DFT results

harmonic transition-state theory on rev-vdW-DF2 run on the reaction CNH2* → CNH* + H* on Si-terminated C54-TiSi2(111) (remark: this method missed its lab check on barriers; the surface itself rearranges) finished: common logarithm of the rate constant of the back reaction in s⁻¹ per site, at 300 °C and unit coverages = 5.1
harmonic transition-state theory on r2SCAN+rVV10//rev-vdW-DF2 run on decomposition of surface-bound Co(PF2) to Co* and PF2* on Al/Co-terminated CoAl (110) (remark: the same calculation in rev-vdW-DF2 missed its lab check on barriers; the energy of spin polarization is rev-vdW-DF2's; the program warned about an electronic state; may be too high, as its change with spin is borrowed; the slab's lower magnetic state isn't used) finished: common logarithm of the rate constant of the back reaction in s⁻¹ per site, at 300 °C and unit coverages = 6.0
harmonic transition-state theory on RPBE//rev-vdW-DF2 run on HCl(ads) → Cl(ads) + H(ads) on Mo(110) with 5.3 Cl atoms per nm² preadsorbed, surface cell area 1.12 nm² (remark: the layer rearranges into a higher form than its reference, and a lower one may exist; the saddle is mainly another motion than the bond's breaking) finished: common logarithm of the rate constant of the back reaction in s⁻¹ per site, at 300 °C and unit coverages = -2.1
harmonic transition-state theory on RPBE//rev-vdW-DF2 run on reaction O2* → 2 O* on N-terminated ε-TaN(10-11) (remark: probably too high; it probably has a faster way to split; no saddle, as the path falls straight to the products; a reactant or product has no intact minimum) finished: common logarithm of the rate constant of the back reaction in s⁻¹ per site, at 300 °C and unit coverages = -26.2